Calculated properties

At the r²SCAN level, a neutral zinc-site vacancy (site 1 of 2) in hexagonal CdZn₂Se₃ (P6₃mc, No. 186) (48-atom cell, from the pure elements) (remark: doubtful) shows a formation energy of 3.53 eV.

At the LDA level, tetragonal Zr₃Ga₂ (P4/mbm, No. 127) (remark: doubtful: it includes the strain energy of another functional's geometry) shows a formation energy of -0.59 eV per atom.

At the WC level, gallium substituting for aluminum in hexagonal Rh₃Al (P6₃/mmc, No. 194) (1 in 6) (remark: doubtful: it includes the strain energy of another functional's geometry) shows a substitution energy of 0.74 eV.

According to GGA-PBEsol, sulfur substituting for arsenic in CuPt-ordered GaAs₀.₅Sb₀.₅ (1 in 7) (remark: doubtful) has a density of states within about 0.4 eV of the Fermi level of 0.120 states/eV per atom.